Calculated properties

Compound  Functional  Remark  Enthalpy of reaction at 298 K [kJ/mol]
the gas-phase protolysis Ta(CH3O)5 + HCl → Ta(CH3O)4Cl + CH3OH  PBE0-D3(BJ)//ωB97X-D3(BJ)  the same calculation in ωB97M-V missed its lab check on transition metals' reaction enthalpies  -35.9